DFT results

MgZnS2 (I-42d)
functional: r2SCAN+rVV10
calculated density: 3.06 g/cm^3
decomposition energy ΔEd (compound minus competing phases): 42 meV/atom
cohesive energy per atom: 3.71 eV per atom

double perovskite In2MnNiO6
functional: r2SCAN+U
calculated density: 7.00 g/cm^3
decomposition energy ΔEd (compound minus competing phases): 43 meV/atom

PdRb2S6 (I4/m, #87)
functional: r2SCAN+rVV10
calculated density: 3.01 g/cm^3
decomposition energy ΔEd (compound minus competing phases): 31 meV/atom
cohesive energy per atom: 3.38 eV per atom

Be2F2O4S (I-42m, #121)
functional: DFT (r2SCAN)
calculated density: 1.90 g/cm^3
decomposition energy ΔEd (compound minus competing phases): 13 meV/atom
cohesive energy per atom: 5.10 eV per atom

SrHgO2 (R-3m)
functional: r2SCAN+rVV10
calculated density: 6.70 g/cm^3
decomposition energy ΔEd (compound minus competing phases): -131 meV/atom
cohesive energy per atom: 3.97 eV per atom

F7OPS (P1, #1)
functional: DFT (r2SCAN)
calculated density: 2.19 g/cm^3
decomposition energy ΔEd (compound minus competing phases): 17 meV/atom
cohesive energy per atom: 3.84 eV per atom

AuRbS (Cmcm, #63)
functional: DFT (r2SCAN)
calculated density: 5.75 g/cm^3
decomposition energy ΔEd (compound minus competing phases): -27 meV/atom
cohesive energy per atom: 3.26 eV per atom

FeLiO4P (Cmcm, #63)
functional: DFT (PBE)
calculated density: 3.64 g/cm^3
decomposition energy ΔEd (compound minus competing phases): 39 meV/atom
cohesive energy per atom: 5.13 eV per atom
electronic density of states at the Fermi level N(EF): 0.33 per eV per atom
measured: FeLiO4P (triphylite, olivine type, orthorhombic, Pnma): density = 3.62 g/cm³

CrN (P-3m1, #164)
functional: DFT (r2SCAN)
calculated density: 5.37 g/cm^3
decomposition energy ΔEd (compound minus competing phases): 320 meV/atom
cohesive energy per atom: 4.68 eV per atom
electronic density of states at the Fermi level N(EF): 0.27 per eV per atom
measured: CrN (NaCl type, Fm-3m): cohesive energy = 5.14 eV per atom; CrN (cubic, Fm-3m): density = 6.14 g/cm³ (theoretical density)

Br9Cs2Rb5Tl2 (Amm2, #38)
functional: r2SCAN+rVV10
calculated density: 3.76 g/cm^3
decomposition energy ΔEd (compound minus competing phases): 80 meV/atom
cohesive energy per atom: 3.01 eV per atom

H4MgO6Te (P1, #1)
functional: r2SCAN+rVV10
calculated density: 4.11 g/cm^3
decomposition energy ΔEd (compound minus competing phases): 28 meV/atom
cohesive energy per atom: 3.99 eV per atom

SnTe2Tl2 (P-3m1, #164)
functional: r2SCAN+rVV10
calculated density: 7.57 g/cm^3
decomposition energy ΔEd (compound minus competing phases): 37 meV/atom
cohesive energy per atom: 2.92 eV per atom
electronic density of states at the Fermi level N(EF): 0.02 per eV per atom

CrCs5H2P2 (P42/m, #84)
functional: r2SCAN+rVV10
calculated density: 3.64 g/cm^3
decomposition energy ΔEd (compound minus competing phases): 69 meV/atom
cohesive energy per atom: 2.27 eV per atom
electronic density of states at the Fermi level N(EF): 0.35 per eV per atom

Sr(OH)F (P-421m)
functional: r2SCAN+rVV10
calculated density: 4.04 g/cm^3
cohesive energy per atom: 4.86 eV per atom

F4MnNa (P21/c, #14)
functional: DFT (r2SCAN)
calculated density: 3.33 g/cm^3
decomposition energy ΔEd (compound minus competing phases): -25 meV/atom
cohesive energy per atom: 4.26 eV per atom

CsPbTaO4 (Cm)
functional: DFT (r2SCAN)
calculated density: 7.65 g/cm^3
decomposition energy ΔEd (compound minus competing phases): 69 meV/atom
cohesive energy per atom: 5.59 eV per atom

AlC2LiN4 (Pnnm, #58)
functional: DFT (r2SCAN)
calculated density: 2.41 g/cm^3
decomposition energy ΔEd (compound minus competing phases): 15 meV/atom
cohesive energy per atom: 5.58 eV per atom

NiP2Rb2 (Cmcm, #63)
functional: DFT (r2SCAN)
calculated density: 3.53 g/cm^3
decomposition energy ΔEd (compound minus competing phases): 234 meV/atom
cohesive energy per atom: 2.92 eV per atom
electronic density of states at the Fermi level N(EF): 0.47 per eV per atom

LiMo6S8 (R-3)
functional: DFT (r2SCAN)
calculated density: 5.10 g/cm^3
decomposition energy ΔEd (compound minus competing phases): 27 meV/atom
cohesive energy per atom: 4.82 eV per atom
electronic density of states at the Fermi level N(EF): 0.52 per eV per atom

FeSi2V2 (P4/mbm, #127)
functional: DFT (r2SCAN)
calculated density: 5.60 g/cm^3
cohesive energy per atom: 5.09 eV per atom
electronic density of states at the Fermi level N(EF): 0.51 per eV per atom

Cs2NiO3 (Cmcm, #63)
functional: r2SCAN+U
calculated density: 4.64 g/cm^3

Eu3S2F4 (I4/mmm)
functional: DFT (r2SCAN)
calculated density: 6.43 g/cm^3
cohesive energy per atom: 5.18 eV per atom
electronic density of states at the Fermi level N(EF): 1.26 per eV per atom

Al7Pt2Rh4 (R-3m, #166)
functional: DFT (r2SCAN)
calculated density: 8.89 g/cm^3
decomposition energy ΔEd (compound minus competing phases): 6 meV/atom
cohesive energy per atom: 5.62 eV per atom
electronic density of states at the Fermi level N(EF): 0.26 per eV per atom

Fe2MoO6 (I4/mmm, #139)
functional: DFT (PBE)
calculated density: 1.89 g/cm^3
cohesive energy per atom: 5.45 eV per atom